Computed values

[DFT-r2SCAN] cubic BAs, B-site Si, in the q = +1 charge state (remark: such values missed their lab check): initial-state As 3d core-level binding-energy shift relative to the perfect crystal, averaged over 4 atoms 2.3 Å from the defect center = 0.63 eV